Simulation summary

a mean-field microkinetic model on optB88-vdW//rev-vdW-DF2 (worse than guessing on published processes) run on thermal ALD of ruthenium films on Ru(0001) from Ru(PF₃)₅, with CH₃OH as the second reactant, doses: 10 Pa for 2 s then 100 Pa for 10 s, with 5 s purges (remark: this model missed its lab check; no growth of Ru, with solid C favoured; that may be false, as this functional puts deposition too far uphill) finished: net growth per cycle (GPC) of Ru at 100 °C = 0.00 atoms/nm², net growth per cycle (GPC) of Ru at 300 °C = 0.00 atoms/nm², net growth per cycle (GPC) of Ru at 400 °C = 0.00 atoms/nm²
rev-vdW-DF2 run on SiCl₂CH₂CHCH₂* → CH₂CHCH₂* + SiCl₂* on Ni/Si-terminated NiSi(111) (remark: the saddle has no imaginary mode on a rigid slab) finished: C–Si distance in the transition state, breaking bond = 3.16 Å, net Bader charge on the adsorbate in the activated complex = -1.60 e, E_ZPE(TS) − E_ZPE(IS) = -0.05 eV
HSE06 on r2SCAN geometries run on amorphous In-Ga oxide (In:Ga = 1:1), O atom (bonded to 2 In and 1 Ga; 3.77 Å from the defect) at an O vacancy (charge +2; the missing O was bonded to 2 In and 1 Ga; nearest metals In at 2.1 Å, In at 2.4 Å, Ga at 2.6 Å, Ga at 3.6 Å and In at 3.7 Å) (remark: such values missed their lab check; a learned potential made the glass; includes a lasting rearrangement of the glass) finished: oxygen-17 quadrupolar coupling C_Q = 5.89 MHz
RPBE run on F migration along the Σ5 (210)[001] symmetric tilt grain boundary in fcc Al (remark: the same calculation in r2SCAN missed its lab check) finished: Q along [001] (formation + migration) = 0.31 eV, Q along [12̄0] (formation + migration) = 0.48 eV, activation energy in the easiest direction minus the bulk value = -0.40 eV, activation energy in the easiest direction minus the bulk value, plus the segregation energy = -1.03 eV
DFT-LDA run on Al-substituted polar orthorhombic ZrO₂ with Al on 18.8% of cation sites and 4.69% of the O sites vacant to compensate it, zero stress, single Zr₂₆Al₆O₆₁ SQS, single domain, axis 1 ∥ long axis, axis 3 ∥ P (fluorite reference) (remark: not checked against measurements; the polar phase is strongly distorted) finished: piezoelectric coefficient d31 = 4.5 pm/V, piezoelectric coefficient d32 = -3.0 pm/V, piezoelectric coefficient d15 = 4.5 pm/V, piezoelectric coefficient d24 = 25.1 pm/V
r2SCAN on r2SCAN+rVV10 geometries run on F-terminated amorphous SiO₂ (4.1 F nm⁻²), C atom (in CH3; bonded to 3 H, and to Si of the surface) of reacted AlMe2Cl (split into CH3AlCl (on O) and CH3 (on Si)), coverage 0.69 × 10¹⁴ cm⁻² (remark: one small patch, and a learned potential made the glass; the surface is metastable, as it has a lower form; other products may be lower) finished: ground-state partial charge on C from Bader analysis = -0.82 e, C Bader charge (core-hole state, incl. hole charge) = -1.47 e, core-hole-induced increase in the adsorbate's Bader electron count (overestimates CT) = 0.22
r2SCAN+rVV10 run on free-standing (011) slab of polar orthorhombic (Pca21) Hf₀.₅Zr₀.₅O₂ with 8 cation layers, c-axis polarization, plane-by-plane Hf/Zr alternation, top and bottom each with 3 NH in place of O per 37 Å² cell (remark: not checked against measurements; includes the effect of the field from its faces' net charge; it may have no barrier to the lower form; rough, as the bare film leaves this phase; only metastable) finished: energy per O-to-NH exchange on the clean film by reaction with NH₃ and loss of H₂O (products minus reactants) = 1.274 eV
r2SCAN ΔSCF run on c-Si, Ga–Se defect pair (GaSi–SeSi), charge +1, atom: Se with 3 Si at 2.46 to 2.47 Å and 1 Ga at 2.65 Å, part of the defect (remark: such values missed their lab check, which had only other elements; one k-point can split like atoms by about 0.3 eV) finished: initial-state contribution to the Se 3d core-level shift relative to substitutional Se on the Si site in charge state 0 = 0.61 eV